| compound | symmetry | case | method | energy of formation [eV] |
|---|---|---|---|---|
| PtNiSb4 | P2/m | neutral platinum-on-antimony antisite (next to 2 Ni, 1 Pt and 1 Sb), 24-atom supercell, elemental reference states | DFT-PBEsol | 1.33 |